First-principles data

With HSE06, we obtain for a vacancy of Ga in zinc-blende GaAs (space group F-43m) (charge -1, spin 1, about C3v symmetry, nucleus: As with 3 Ga at 2.43 Å, 3.63 Å from the atom with the most spin) (remark: probably depends on the cell's size; rough, as it's sensitive to the k-mesh; the isotropic part lacks core polarization; in a test radical the isotropic part was over 25% off the all-electron value) an isotropic part of the ⁷⁵As hyperfine interaction of -9.70 MHz and an axial hyperfine interaction parameter b for ⁷⁵As (where A∥ = a + 2b) of -1.06 MHz.

With DD-PBE0 on HSE06 geometries, we obtain for As_{Al} in alpha-aluminum(III) oxide (charge -3, spin 1/2, about C1 symmetry, nucleus: As with 2 O at 1.99 to 2.01 Å, part of the defect and with the most spin) (remark: this charge is never the stable one; the isotropic part lacks core polarization) an isotropic part of the ⁷⁵As hyperfine interaction of -136 MHz and an axial hyperfine interaction parameter b for ⁷⁵As (where A∥ = a + 2b) of 249 MHz.

With DD-PBE0 on HSE06 geometries, we obtain for F_{O}–As_{Si} in quartz (silicon(IV) oxide) (space group #154) (charge +1, spin 1/2, about C1 symmetry, nucleus: As with 3 O at 1.69 to 1.72 Å, part of the defect and with the most spin) (remark: this charge is never the stable one; the isotropic part lacks core polarization) an isotropic part of the ⁷⁵As hyperfine interaction of 3553 MHz and an axial hyperfine interaction parameter b for ⁷⁵As (where A∥ = a + 2b) of 153 MHz.

With r2SCAN on HSE06 geometries, we obtain for As on Si's site next to interstitial N in diamond cubic Si (space group Fd-3m) (charge +1, spin 1/2, about C1 symmetry, nucleus: As with 4 Si at 2.40 to 2.42 Å, part of the defect, 4.57 Å from the atom with the most spin) (remark: this charge is never the stable one; rough, as it's sensitive to the k-mesh; the isotropic part lacks core polarization; in a test radical the isotropic part was over 25% off the all-electron value) an isotropic part of the ⁷⁵As hyperfine interaction of 1.41 MHz and an axial hyperfine interaction parameter b for ⁷⁵As (where A∥ = a + 2b) of 2.09 MHz.

Calculations on As on N's site in beta-Si3N4 (space group P63/m) (charge -3, spin 1/2, on the N site with 3 Si at a mean 1.74 Å, about C1 symmetry, nucleus: As with 2 Si at 2.28 to 2.33 Å, part of the defect and with the most spin) with HSE06 (remark: this charge is never the stable one; the isotropic part lacks core polarization; in a test radical the isotropic part was over 25% off the all-electron value) yield an isotropic part of the ⁷⁵As hyperfine interaction of -43.9 MHz and an axial hyperfine interaction parameter b for ⁷⁵As (where A∥ = a + 2b) of 101 MHz.

With r2SCAN on HSE06 geometries, we obtain for N_{i}–As_{Si} in 4H-carborundum (4H polytype, charge +1, spin 1/2, on the quasi-cubic site of Si, about C1 symmetry, nucleus: As with 4 C at 1.84 to 1.92 Å, part of the defect, 1.84 Å from the atom with the most spin) (remark: the isotropic part lacks core polarization; in a test radical the isotropic part was over 25% off the all-electron value) an isotropic part of the ⁷⁵As hyperfine interaction of -69.2 MHz and an axial hyperfine interaction parameter b for ⁷⁵As (where A∥ = a + 2b) of -6.28 MHz.

Calculations on V_{C}–As_{C} in cubic diamond (carbon) (charge +1, spin 1, about D3d symmetry, nucleus: As with 6 C at 2.02 Å, part of the defect, 2.02 Å from the atom with the most spin) with DD-PBE0 on HSE06 geometries (remark: the isotropic part lacks core polarization) yield an isotropic part of the ⁷⁵As hyperfine interaction of -207 MHz and an axial hyperfine interaction parameter b for ⁷⁵As (where A∥ = a + 2b) of 3.81 MHz.

With r2SCAN on HSE06 geometries, we obtain for As on Al's site in wurtzite AlN (space group P63mc) (charge -1, spin 1/2, about Cs symmetry, nucleus: As with 2 N at 1.95 Å, part of the defect and with the most spin) (remark: this charge is never the stable one; the isotropic part lacks core polarization; in a test radical the isotropic part was over 25% off the all-electron value) an isotropic part of the ⁷⁵As hyperfine interaction of 148 MHz and an axial hyperfine interaction parameter b for ⁷⁵As (where A∥ = a + 2b) of 199 MHz.

Calculations on As on O's site in β-Ga2O3 (space group C2/m) (charge 0, spin 1/2, on the O site with 3 Ga at a mean 1.91 Å, about Cs symmetry, nucleus: As with 3 Ga at 2.26 to 2.34 Å, part of the defect and with the most spin) with r2SCAN on HSE06 geometries (remark: this charge is never the stable one; the isotropic part lacks core polarization; in a test radical the isotropic part was over 25% off the all-electron value) yield an isotropic part of the ⁷⁵As hyperfine interaction of 255 MHz and an axial hyperfine interaction parameter b for ⁷⁵As (where A∥ = a + 2b) of 226 MHz.